According to SCAN, TaNb3P4 (No. 5) (remark: doubtful: it includes the strain energy of another functional's geometry) has a formation energy of -1.01 eV per atom. According to PBE, WMoSi4 (No. 12) has a formation energy of -0.41 eV per atom.